crystal & case & functional & remark & sphere-projected s population difference for the same atom (defective minus defect-free) \\
\hline
a-In-Ga-O (cation ratio In:Ga = 1:1) & In atom (with a share of the trapped electrons; neighbours O at 2.09, 2.22, 2.24 and 2.27 Å; nearest metal Ga at 2.66 Å; 2.82 Å from the defect) at an O vacancy holding one H (charge -1; as H on metal; the missing O was bonded to 1 In and 2 Ga; nearest metals Ga at 2.0 Å, Ga at 2.2 Å, In at 2.3 Å, In at 2.8 Å and In at 3.5 Å) & r²SCAN & a learned potential made the glass; metals trap two of the electrons, and in HSE06 such forms are almost never as stable as charge +1; includes a lasting rearrangement of the glass & 0.10 \\